First-principles data

Compound; System; Method; Remark; Result
wurtzite AlN; Be on the Al site adjacent to Ca on the Al site, charge -1, spin 1/2, about C1 symmetry, nucleus: N with 1 Be at 1.80 Å and 3 Al at 1.88 to 1.89 Å, 2.62 Å from the atom with the most spin; r2SCAN on HSE06 geometries; in a test radical the isotropic part was over 25% off the all-electron value; "isotropic part of the nitrogen-14 hyperfine tensor 17.3 MHz; nitrogen-14 anisotropic hyperfine parameter (A∥ − a)/2 6.44 MHz"
hexagonal GaN; Mn on the Ga site adjacent to a N vacancy defect, charge +3, spin 2, about Cs symmetry, nucleus: N with 1 Mn at 1.88 Å and 3 Ga at 1.93 to 1.99 Å, 1.88 Å from the atom with the most spin, mean of 2 alike; DD-PBE0 on HSE06 geometries; -; "isotropic part of the nitrogen-14 hyperfine tensor 0.36 MHz; nitrogen-14 anisotropic hyperfine parameter (A∥ − a)/2 -1.24 MHz; quadrupolar coupling constant C_Q for nitrogen-14 -1.15 MHz; spin density integrated over the atom's Voronoi cell 0.026 electrons"
h-BN; Si on the B site adjacent to a N vacancy defect, at the measured lattice, charge -1, spin 1/2, about C2 symmetry, nucleus: N with 3 B at 1.40 to 1.44 Å, 2.76 Å from the atom with the most spin, mean of 2 alike; HSE06; -; "isotropic part of the nitrogen-14 hyperfine tensor 2.83 MHz; nitrogen-14 anisotropic hyperfine parameter (A∥ − a)/2 1.29 MHz; quadrupolar coupling constant C_Q for nitrogen-14 0.60 MHz; electric field gradient asymmetry parameter 0.85; spin density integrated over the atom's Voronoi cell 0.018 electrons; s-orbital spin population in the atom's PAW sphere 0.001 electrons"